{"formula": "hexagonal GaN", "case": "F_N-As_N associate, charge +1, spin 1/2, about C1 symmetry, nucleus: Ga with 3 N at 1.92 to 1.94 Å, 2.9 Å from the atom with the most spin", "xc": "DD-PBE0 on HSE06 geometries", "remark": "this charge is never the stable one", "CQ(⁶⁹Ga) [MHz]": 61.9, "net unpaired spin inside the atomic Voronoi polyhedron [electrons]": 0.152}
{"formula": "beta-Ga2O3", "sg": "C2/m", "case": "S_O-N_O associate, charge 0, spin 1/2, on the O site with 3 Ga at a mean 1.91 Å and the O site with 3 Ga at a mean 1.87 Å, about C1 symmetry, nucleus: Ga with 4 O at 1.83 to 1.86 Å, 3.29 Å from the atom with the most spin", "xc": "DD-PBE0 on HSE06 geometries", "remark": "this charge is never the stable one; the sign means little, as η is near 1", "CQ(⁶⁹Ga) [MHz]": -14.5}